{"formula": "zinc-blende GaAs", "sg": "F-43m", "case": "S on As's site next to a vacancy of Ga, charge -1, spin 1/2, about Cs symmetry, nucleus: As with 4 Ga at 2.45 to 2.50 Å, 4.17 Å from the atom with the most spin, mean of 2 alike", "xc": "r2SCAN on HSE06 geometries", "remark": "the isotropic part lacks core polarization; in a test radical the isotropic part was over 25% off the all-electron value", "A_iso(⁷⁵As) [MHz]": 24.8, "⁷⁵As anisotropic hyperfine constant b (A∥ = a + 2b) [MHz]": 16.3}